AFQMC on cohesion (against r2SCAN) gives Mg4ScPS4 in I4/m an AFQMC correction to E_coh of 0.00 eV atom⁻¹.

AFQMC on cohesion (against r2SCAN) gives Cs4(OH)I3 in P4mm an AFQMC correction to E_coh of 0.09 eV atom⁻¹.

AFQMC on cohesion (against r2SCAN) predicts that orthorhombic B2O3 in Cmc21, orthorhombic has an AFQMC correction to E_coh of -0.07 eV atom⁻¹.

AFQMC on cohesion (against r2SCAN) gives cubic Ra2CaMoO6 in Fm-3m, cubic an AFQMC correction to E_coh of 0.00 eV atom⁻¹.

AFQMC on cohesion (against r2SCAN) predicts that tetragonal BaMgSbBr in P4/nmm, tetragonal has an AFQMC correction to E_coh of -0.01 eV atom⁻¹.

AFQMC on cohesion (against r2SCAN) predicts that MoB2O6 in Cm has an AFQMC correction to E_coh of -0.12 eV atom⁻¹.

AFQMC on cohesion (against r2SCAN) predicts that BaAu2O2 in I41/amd has an AFQMC correction to E_coh of -0.06 eV atom⁻¹.

AFQMC on cohesion (against r2SCAN) gives tetragonal MgZrN2 in I41/amd, tetragonal an AFQMC correction to E_coh of 0.07 eV atom⁻¹.